{"compound": "BaNi4Bi12", "space_group": "Im-3", "method": "r2SCAN+rVV10", "E_form [eV/atom]": -0.14}
{"compound": "Hf2SiAs3", "space_group": "P-4m2", "method": "r²SCAN", "E_form [eV/atom]": -0.80}